DFT results

LiCuSbO4 (Imma)
functional: r2SCAN+U
O 2p orbital occupancy per atom: 5.1
oxygen 2p band centre (filled states only, valence band top at zero): -3.19 eV

IrTe6I3 (R-3c)
functional: r2SCAN+rVV10
Ir 5d orbital occupancy per atom: 8.1
iridium 5d band centre (filled states only, valence band top at zero): -2.56 eV
Te 5s orbital occupancy per atom: 1.9
tellurium 5s band centre (filled states only, valence band top at zero): -11.09 eV
Te 5p orbital occupancy per atom: 3.9
tellurium 5p band centre (filled states only, valence band top at zero): -3.02 eV

Y3Mg4 (P63/m)
functional: r2SCAN
Y 4d orbital occupancy per atom: 2.5
occupied Y 4d band center relative to the Fermi level: -1.02 eV

Li2SnGeSe4 (Cm)
functional: r2SCAN+rVV10
Se 4p orbital occupancy per atom: 4.7
selenium 4p band centre (filled states only, valence band top at zero): -2.25 eV

SnSbS2Br (P2_1/m)
functional: r2SCAN+rVV10
Sn 5s orbital occupancy per atom: 1.8
tin 5s band centre (filled states only, valence band top at zero): -5.29 eV
Sn 5p orbital occupancy per atom: 1.7
Sb 5s orbital occupancy per atom: 1.9
antimony 5s band centre (filled states only, valence band top at zero): -8.08 eV
Sb 5p orbital occupancy per atom: 2.3

Sc2RhIrAl4 (Amm2)
functional: r2SCAN
Al 3p orbital occupancy per atom: 2.3
occupied Al 3p band center relative to the Fermi level: -3.18 eV

Pd2CuBi (Fm-3m)
functional: r2SCAN
Bi 6p orbital occupancy per atom: 3.3
occupied Bi 6p band center relative to the Fermi level: -4.19 eV

La3IrZn3 (C2/m)
functional: r2SCAN
Zn 3d orbital occupancy per atom: 9.9
occupied Zn 3d band center relative to the Fermi level: -7.27 eV

Pd2Ag2Zn (I4/mmm)
functional: r2SCAN
Pd 4d orbital occupancy per atom: 9.6
occupied Pd 4d band center relative to the Fermi level: -2.65 eV
Ag 4d orbital occupancy per atom: 9.9
occupied Ag 4d band center relative to the Fermi level: -4.55 eV
Zn 3d orbital occupancy per atom: 10
occupied Zn 3d band center relative to the Fermi level: -7.20 eV

YMoFe (R-3m)
functional: r2SCAN
Y 4d orbital occupancy per atom: 2.2
occupied Y 4d band center relative to the Fermi level: -1.70 eV
Mo 4d orbital occupancy per atom: 5.4
occupied Mo 4d band center relative to the Fermi level: -1.89 eV
Fe 3d orbital occupancy per atom: 6.7
occupied Fe 3d band center relative to the Fermi level: -2.38 eV

Sr2RuPdN (P4/mmm)
functional: r2SCAN
Ru 4d orbital occupancy per atom: 7.2
occupied Ru 4d band center relative to the Fermi level: -1.83 eV
Pd 4d orbital occupancy per atom: 9.7
occupied Pd 4d band center relative to the Fermi level: -2.05 eV
N 2p orbital occupancy per atom: 4.2
occupied N 2p band center relative to the Fermi level: -4.19 eV

NiZnGe (P4/nmm)
functional: r2SCAN
Ni 3d orbital occupancy per atom: 8.9
occupied Ni 3d band center relative to the Fermi level: -2.19 eV
Zn 3d orbital occupancy per atom: 10
occupied Zn 3d band center relative to the Fermi level: -7.51 eV
Ge 4s orbital occupancy per atom: 1.7
occupied Ge 4s band center relative to the Fermi level: -8.99 eV

Sc4InSnN2 (P-6m2)
functional: r2SCAN
Sn 5s orbital occupancy per atom: 1.5
occupied Sn 5s band center relative to the Fermi level: -7.45 eV
Sn 5p orbital occupancy per atom: 2.9
occupied Sn 5p band center relative to the Fermi level: -2.92 eV
N 2p orbital occupancy per atom: 4.2
occupied N 2p band center relative to the Fermi level: -4.20 eV

FrGdMo2O8 (P2/c)
functional: r2SCAN+U
Gd 5d orbital occupancy per atom: 1.1
gadolinium 5d band centre (filled states only, valence band top at zero): -2.85 eV
Gd 4f orbital occupancy per atom: 7.1
gadolinium 4f band centre (filled states only, valence band top at zero): -2.12 eV
Mo 4d orbital occupancy per atom: 3.4
molybdenum 4d band centre (filled states only, valence band top at zero): -3.64 eV

Ti2Zn2In (Cmmm)
functional: r2SCAN
Ti 3d orbital occupancy per atom: 3.1
occupied Ti 3d band center relative to the Fermi level: -1.31 eV
Zn 3d orbital occupancy per atom: 9.9
occupied Zn 3d band center relative to the Fermi level: -7.41 eV
In 5s orbital occupancy per atom: 1.2
occupied In 5s band center relative to the Fermi level: -6.38 eV

EuY3V4O16 (C222)
functional: r2SCAN
Eu 5d orbital occupancy per atom: 1.1
europium 5d band centre (filled states only, valence band top at zero): -2.74 eV
Eu 4f orbital occupancy per atom: 6.1
europium 4f band centre (filled states only, valence band top at zero): -0.74 eV
Y 4d orbital occupancy per atom: 1.1
yttrium 4d band centre (filled states only, valence band top at zero): -2.69 eV

TmPdGa2 (Cmcm)
functional: r2SCAN
Tm 5d orbital occupancy per atom: 2.1
occupied Tm 5d band center relative to the Fermi level: -2.68 eV
Pd 4d orbital occupancy per atom: 9.2
occupied Pd 4d band center relative to the Fermi level: -3.65 eV
Ga 4s orbital occupancy per atom: 1.0
occupied Ga 4s band center relative to the Fermi level: -6.81 eV

La3Ga2Si4 (C2/m)
functional: r2SCAN
La 5d orbital occupancy per atom: 2.2
occupied La 5d band center relative to the Fermi level: -2.52 eV
La 4f orbital occupancy per atom: 0.2
occupied La 4f band center relative to the Fermi level: -1.63 eV
Ga 4s orbital occupancy per atom: 1.0
occupied Ga 4s band center relative to the Fermi level: -7.63 eV

MgInNpCl6 (P-31c)
functional: r2SCAN+U
In 5s orbital occupancy per atom: 2.0
indium 5s band centre (filled states only, valence band top at zero): -2.27 eV
In 5p orbital occupancy per atom: 0.6
Np 6d orbital occupancy per atom: 1.6
Np 5f orbital occupancy per atom: 4.2
neptunium 5f band centre (filled states only, valence band top at zero): -0.23 eV

BaCuBi (P6_3/mmc)
functional: r2SCAN+rVV10
Ba 5p orbital occupancy per atom: 6.0
occupied Ba 5p band center relative to the Fermi level: -14.24 eV
Cu 3d orbital occupancy per atom: 9.9
occupied Cu 3d band center relative to the Fermi level: -3.05 eV
Bi 6s orbital occupancy per atom: 1.8
occupied Bi 6s band center relative to the Fermi level: -11.07 eV

Ag5AuSn2 (Pbam)
functional: r2SCAN
Sn 5p orbital occupancy per atom: 3.1
occupied Sn 5p band center relative to the Fermi level: -3.48 eV

Cs2CdBr2F2 (I4/mmm)
functional: r2SCAN+rVV10
F 2p orbital occupancy per atom: 5.8
fluorine 2p band centre (filled states only, valence band top at zero): -1.94 eV

CaNi4Si4 (I4/m)
functional: r2SCAN
Ni 3d orbital occupancy per atom: 9.0
occupied Ni 3d band center relative to the Fermi level: -2.84 eV
Si 3p orbital occupancy per atom: 3.1
occupied Si 3p band center relative to the Fermi level: -4.82 eV

Fr3NbF7 (Cm)
functional: r2SCAN
Nb 4d orbital occupancy per atom: 2.5
niobium 4d band centre (filled states only, valence band top at zero): -5.50 eV
F 2p orbital occupancy per atom: 5.7
fluorine 2p band centre (filled states only, valence band top at zero): -6.22 eV